Formula & Symmetry & Case & Functional & Remark & Result \\
\hline
Sr2SmSbO6 & P21/c & (10-1) surface, ending in O over O and O, from the bulk band edges & DFT-r2SCAN & 4f levels left out & electron affinity 1.44 eV \\
LiTlS & P4/nmm & point defect F_S & r²SCAN+rVV10 with HSE06 band edges & - & E(1+/0) - E_VBM 1.51 eV; E_CBM - E(1+/0) 0.00 eV \\